Simulation summary

Compound & Symmetry & Case & Method & Remark & Result \\
\hline
indium monobromide & Cmcm, no. 63 & atomically thin sheet, 1 layer thick & rev-vdW-DF2 & - & mean distance to the nearest neighbour 3.016 Å; height between the outermost atoms 3.568 Å; lattice constant a 4.562 Å \\
Bi5 Sb1 Te9 & Cm, no. 8 & atomically thin sheet, 2L & DFT (LDA) & - & theoretical smallest direct gap 0.559 eV \\
ordered Sn$_{0.125}$Si$_{0.375}$Ge$_{0.5}$ & P-43m, no. 215 & neutral Ge-site vacancy, 32-atom host supercell, chemical potentials taken from the elemental phases & DFT-PBEsol & - & defect formation energy 2.0 eV \\
Cd1 Ni1 O2 (11-20) & P3m1, no. 156 & d$_{slab}$ = 8.1 Å & DFT (LDA) & - & net moment 0.5 μB per atom \\
Ca2 Pt1 Zn1 (010) & Amm2, no. 38 & d$_{slab}$ = 4.2 Å & PET-OMat-S (machine-learned potential) & - & surface energy 0.6 J/m² \\
ordered Mg$_{0.8}$Zn$_{0.2}$O & I4/m, no. 87 & - & DFT-PBEsol & - & volume 9 Å³ per atom \\
BaSiGe & I41md & - & DFT-r2SCAN & doubtful: it includes the strain energy of another functional's geometry & energy of mixing from BaGe2 and BaSi2 in the I41/amd structure 10.20 meV/atom \\
RbLaF4 & R-3m & (11-20) surface, 4.2 Å film & PET-MAD-S 1.6+D3(BJ) (machine-learned potential) & - & surface energy 0.5 J/m² \\
TiIrSi2 & Pmc21 & - & DFT-PBEsol & - & volume 14 Å³ per atom \\
ordered Al$_{0.5}$In$_{0.5}$P & P-4m2, no. 115 & - & DFT-PBEsol & - & elastic Debye temperature 375.3 K \\
N3 Sc2 Y1 & P-3m1, no. 164 & - & AM05 & - & theoretical band gap 0.0 eV \\
In3 P2 Sb1 (010) & Imm2, no. 44 & d$_{slab}$ = 13.1 Å & PBE+D4 & - & electron affinity 4.2 eV \\
Nb1 Ta5 & P2/m, no. 10 & - & DFT-PBEsol & - & density of states within about 0.4 eV of the Fermi level 1.268 states/eV per atom \\
S1 Te2 Zr3 (10-10) & R32, no. 155 & d$_{slab}$ = 3.7 Å & DFT-PBE & - & mean distance to the nearest neighbour 2.708 Å; distance between the film's outermost nuclei 3.573 Å; shortest distance between two atoms 2.562 Å \\
ruthenia & P4$_{2}$/mnm, no. 136 & substitutional F impurity at the O site, F doping level: 25% & DFT-PBEsol & - & density of states within about 0.4 eV of the Fermi level 0.512 states/eV per atom \\
ZrO2 & - & (100) film, about 9 Å thick, with Hf for the outermost Zr & DFT-HSE06 & - & electron affinity 1.6 eV \\
Co1 Ni1 Pd1 (11-20) & P3m1, no. 156 & d$_{slab}$ = 3.9 Å & DFT-PBE & - & theoretical band gap 0.0 eV \\
C1 N2 Nb1 Ta1 V1 & Pm, no. 6 & - & PET-OMat-S (machine-learned potential) & - & bulk modulus 264 GPa \\
ordered Ge$_{0.25}$Si$_{0.75}$ & R3m, no. 160 & neutral Si-site vacancy (next to 3 Ge and 1 Si), biaxially strained by +1% in the (0001) plane ({111} in cubic notation), cell of 52 atoms & DFT-r2SCAN & doubtful & net spin moment of the cell 0.500 μB; largest spin moment on one atom 0.043 μB \\
PdPt5Ga2 & I4/mmm & - & WC & - & density of states within about 0.4 eV of the Fermi level 0.650 states/eV per atom \\
Y4TiNi3O12 & P-1 & - & r²SCAN+rVV10 & doubtful: it includes the strain energy of another functional's geometry & energy of mixing from YTiO3 and YNiO3 in the Pnma structure -97.59 meV/atom \\
ordered Hf$_{0.25}$Zr$_{0.75}$O$_{2}$ & I-42m, no. 121 & neutral Zr self-interstitial, 24-atom host supercell, chemical potentials taken from the elemental phases & revTPSS & doubtful: it includes the strain energy of another functional's geometry & defect formation energy 2.3 eV \\
boron nitride & Fmm2, no. 42 & atomically thin sheet, 1 layer thick & DFT (LDA) & - & cleavage energy 0.2 J/m² \\
L10 TiGa (101) & P4/mmm, no. 123 & d$_{slab}$ = 9.1 Å & PET-MAD-S 1.6 (machine-learned potential) & - & surface energy 1.8 J/m² \\
Ge3Si3N8 & R-3m & - & PBE0@PBE & - & theoretical widest gap near the Fermi level 3.513 eV; theoretical gap between filled and empty levels 3.513 eV \\
ReO3-type tungstia & - & neutral interstitial H, 32-site supercell & DFT-r2SCAN & - & largest shift of a host atom 0.005 Å \\
ordered Si$_{0.5}$Sn$_{0.125}$Ge$_{0.375}$ & P-43m, no. 215 & - & PET-OMat-S (machine-learned potential) & - & volume 23 Å³ per atom \\
Rh1 Ti1 (11-20) & R-3m, no. 166 & d$_{slab}$ = 8.8 Å & DFT-PBEsol & - & surface energy 2.0 J/m² \\
palladium diarsenide (001) & Pa-3, no. 205 & d$_{slab}$ = 11.9 Å & DFT (LDA) & - & mean distance to the nearest neighbour 2.419 Å; distance between the film's outermost nuclei 9.957 Å; shortest distance between two atoms 2.392 Å \\
lithium manganese dioxide & P2/c, no. 13 & neutral Li self-interstitial, 32-site supercell & DFT-HSE06 & doubtful & net spin moment of the cell 1 μB \\
MoAl2 & Cmmm & Cd substituting for Al (site 2 of 3), 1 in 36 & PET-OMat-S (machine-learned potential) & - & substitution energy 1.6 eV \\
ordered Sn$_{0.25}$Si$_{0.75}$ & P3m1, no. 156 & - & DFT-PBE & - & volume 24 Å³ per atom \\